We ran optB88-vdW//rev-vdW-DF2 on the reaction cyclo[CH2CH2CH2CHCH]* → cyclo[CH2CH2CHCHCH]* + H* on Rh(211) (remark: the same calculation in rev-vdW-DF2 missed its lab check) and found that its intrinsic activation energy of the surface step, from the adsorbed reactant is 0.29 eV and its apparent activation barrier, referenced to the gas-phase reactant is -1.57 eV.
When Se/2H-WSe<sub>2</sub> (adatom on a free-standing monolayer, ε<sub>xx</sub> = ε<sub>yy</sub> = +4%) is calculated with r²SCAN+rVV10 (remark: not checked against measurements), the binding energy of the free neutral atom to the sheet (positive if bound) is 1.32 eV.
We ran r²SCAN+rVV10 on (1-ethyl-1,4-cyclohexadiene)(ethylbenzene)ruthenium adsorbed on a full inhibitor layer of ethanol (bound by EtOH → C2H5O* + ½ H2; 6.7 per nm²), less one molecule per cell, on bare (100) face of TiN (A = 1.78 nm² per cell) (remark: its electronic state is in doubt) and found that its closest H···H contact between the adsorbed molecule and the inhibitor layer is 2.11 angstrom, its vertical distance of the precursor's Ru above the undisturbed layer's highest heavy atom is 2.5 angstrom and its adsorbate net charge from Bader analysis is 0.02 e.
We ran B3LYP-D4/C-PCM with no outer waters on aqueous [Pt(C3H4N2)(H2O)3]²⁺ (square planar, singlet, ligand bound by 1 ring N, protonated at ring N; ligand, in any protonation state: pyrazole) and found that its highest vibrational wavenumber in the harmonic approximation is 3766 1/cm.
When tetragonal (P4mm) KNbO<sub>3</sub>(001) sandwiched between short-circuited V(001) electrodes (17 cation layers, NbO<sub>2</sub>-terminated, bcc V strained to match the film, abrupt interfaces, single domain) is calculated with PBEsol with a finer k-mesh on r²SCAN+rVV10 geometries (remark: the same calculation in r2SCAN+rVV10 missed its lab check; the electrode is strained by up to 5.8%; sensitive to spin; carriers spilled into the film in r2SCAN+rVV10, so barriers and fields reflect a pinned band edge, not the interface; includes any change in the interface's bonding), the n-type Schottky barrier for P away from the electrode relative to P toward it is 0.58 eV.
When F occupying the oxygen site in amorphous 3:1:1 In-Ga-Zn oxide (E<sub>F</sub> at CBM, vs. ½F<sub>2</sub> and ½O<sub>2</sub>, original O-site coordination: 1 Zn (1.91 Å) + 2 In (2.02, 2.03 Å)) is calculated with DD-PBE0 (remark: a learned potential made the glass; not checked against measurements; one site in one model), the energy required to form the defect in charge state +1 is -0.77 eV.
When an intermediate in the gas-phase ligand metathesis MoF<sub>6</sub> + AlH<sub>3</sub> → MoHF<sub>5</sub> + AlH<sub>2</sub>F (in the singlet state, with the new bonds and those yet to be cleaved) is calculated with PW6B95-D3(BJ)//ωB97X-D3(BJ) (remark: not checked against measurements), the ΔH(298 K) relative to separated reactants is -112.2 kJ/mol.
We ran harmonic transition-state theory on optB88-vdW//rev-vdW-DF2 on the reaction AlCl2* → AlCl* + Cl* on Al/Ir-terminated IrAl(110) (remark: the same calculation in rev-vdW-DF2 missed its lab check on barriers) and found that its base-10 logarithm of the forward reaction rate constant in s⁻¹ at 200 °C is 9.2, its base-10 logarithm of the forward reaction rate constant in s⁻¹ at 300 °C is 9.8, its base-10 logarithm of the forward reaction rate constant in s⁻¹ at 400 °C is 10.2 and its log₁₀(k_−1/s⁻¹), reverse step, per site with θ = 1 for each reacting adsorbate, T = 300 °C is 11.3.
When the initial uptake of ZrCl4 after the inhibitor butanethiol (100 Pa; a full layer wherever it stays) on bare TiN(100) versus amorphous SiO2 with 4.1 OH per nm² (precursor at 10 Pa) is calculated with transition-state theory on r²SCAN+rVV10 (no better than guessing on published processes) (remark: this method missed its lab check on sticking probabilities; first steps on ideal surfaces, not a film's selectivity; one patch of a glass that a learned potential made; the limits are for a further step that takes 1 s or no time; the slab has a lower form; this approach missed its lab check on selectivity; uptake on TiN(100) is rough), the lower limit of lg(r_TiN(100)/r_SiO<sub>2</sub>) at 150 °C is -36.0, the lower limit of lg(r_TiN(100)/r_SiO<sub>2</sub>) at 250 °C is -29.9, the lower limit of lg(r_TiN(100)/r_SiO<sub>2</sub>) at 350 °C is -25.6, the upper bound on log10(r_TiN(100)/r_SiO<sub>2</sub>) at 150 °C is -33.3, the upper bound on log10(r_TiN(100)/r_SiO<sub>2</sub>) at 250 °C is -27.8 and the upper bound on log10(r_TiN(100)/r_SiO<sub>2</sub>) at 350 °C is -23.9.
We ran DD-r²SCAN on a lanthanum vacancy defect (VLa) in hexagonal lanthanum oxide (spin state with total moment 1 μB for defect charge 0 and 0 μB for defect charge -1, metastable form of the defect at charge 0) (remark: the same atoms are lower as another defect; such values missed their lab check) and found that its effective vibrational quantum ħΩ at charge 0 along the generalized coordinate Q between charge states 0 and -1 is 21 meV, its energy released on relaxing charge state -1 from the equilibrium geometry of charge state 0 to its own is 1.24 eV, its Huang–Rhys factor on the q = -1 potential energy surface, starting from the q = 0 structure is 42, its effective vibrational quantum ħΩ at charge -1 along the generalized coordinate Q between charge states 0 and -1 is 25 meV and its emission linewidth at 0 K for electron capture by the 0 charge state is 0.47 eV.
We ran HSE06 ΔSCF on r²SCAN+rVV10 geometries on a Si atom (in H8NSi3; bonded to 2 H and N, and to O of the surface) of the adsorbed product of the step O-H* + SiH3(NSi2H6) → O-SiH2(NSi2H6)* + H2 on a-SiO<sub>2</sub> functionalized with OH at 4.1 groups/nm² (surface coverage 0.69 nm⁻²) (remark: not checked against measurements; one small patch, and a learned potential made the glass; the surface is metastable, as it has a lower form; the product may have lower forms) and found that its Si 2p3/2 core-level shift (CLS) referenced to Si coordinated by 3 H and N in gas-phase SiH<sub>3</sub>(NSi<sub>2</sub>H<sub>6</sub>) is 0.36 eV.
We ran HSE06 ΔSCF on r²SCAN+rVV10 geometries on a C atom (in C2H5S; bonded to 2 H, C and S) of reacted EtSH (split into C2H5S (on Al) and H (on N)) on bare (10-10) face of AlN (surface coverage 1.08 nm⁻²) (remark: its lab check passed, but had no case like this; other products may be lower) and found that its BE(C 1s) relative to E<sub>vac</sub> of the surface prior to adsorption (single-line experimental calibration) is 289.86 eV.
We ran a collision-limit estimate on CCSD(T)//PBE0-D3(BJ) on the gas-phase reaction SiCl3(NEtMe) → SiCl3 + NEtMe (remark: not checked against measurements) and found that its upper-limit estimate of log10(k<sub>∞</sub> / s⁻¹) at T = 200 °C is -25.6, its upper-limit estimate of log10(k<sub>∞</sub> / s⁻¹) at T = 300 °C is -17.7 and its upper-limit estimate of log10(k<sub>∞</sub> / s⁻¹) at T = 400 °C is -12.1.
When H<sub>3</sub>PO<sub>4</sub>-promoted Si–N hydrolysis of the silicon nitride model cluster Si(NH<sub>2</sub>)<sub>3</sub>-NH<sub>2</sub> in water (3 additional explicit water molecules, 1 M etchant, associative mechanism) is calculated with r²SCAN-D4/SMD//B3LYP-D4 (remark: this method missed its lab check), the reactant-complex free energy at 25 °C, referenced to the free reactants is -30.2 kJ/mol, the Gibbs free energy change at 25 °C from the separated reactants to transition state 1 (Si-O bond-forming step) is 5.9 kJ/mol, the relative free energy ΔG of the adduct IM1 at 25 °C (separated reactants taken as zero) is -35.6 kJ/mol, the free energy of the hydrogen-transfer transition state TS2 with respect to the isolated reactants at 25 °C is -21.3 kJ/mol, the G<sub>rel</sub> of intermediate 2 (adduct, 25 °C, reference: reactants at infinite separation) is -24.0 kJ/mol and the Gibbs free energy of the third intermediate (adduct) relative to the separated reactants at 25 °C is -84.0 kJ/mol.
When the gas-phase reaction Rh(EtCp)(CO)2 + H2 → RhH(CO)2 + EtCpH is calculated with transition-state theory on ωB97M-V//PBE0-D3(BJ) (remark: not checked against measurements; the saddle lies below the separated products; oxidative addition wasn't searched), the common logarithm of the pseudo-unimolecular rate constant in s⁻¹ at 200 °C with the co-reactant at 100 Pa is -13.3, the common logarithm of the pseudo-unimolecular rate constant in s⁻¹ at 300 °C with the co-reactant at 100 Pa is -10.3 and the common logarithm of the pseudo-unimolecular rate constant in s⁻¹ at 400 °C with the co-reactant at 100 Pa is -8.2.
We ran detailed balance with unit sticking on rev-vdW-DF2 on CH<sub>3</sub>CH(CH<sub>3</sub>)OH on W(110) (remark: this method missed its lab check on binding energies) and found that its common logarithm of the desorption rate coefficient k<sub>des</sub> in s⁻¹ at 200 °C is 6.1, its common logarithm of the desorption rate coefficient k<sub>des</sub> in s⁻¹ at 300 °C is 7.8 and its common logarithm of the desorption rate coefficient k<sub>des</sub> in s⁻¹ at 400 °C is 9.0.